DFT results

Task: estimate the DFT-HSE06 result for the (Pt(Si) + O(i)) complex in silicon (charge +1, spin 1/2, about Cs symmetry, nucleus: Pt with 4 Si at 2.33 to 2.37 Å, part of the defect and with the most spin) (remark: probably depends on the cell's size).
Answer: net spin within the atom's Voronoi cell 0.162 electrons, atomic s spin population ρs (PAW sphere) -0.002 electrons, site-projected net spin of p character (PAW sphere) 0.024 electrons and integrated d spin density inside the atomic PAW sphere 0.040 electrons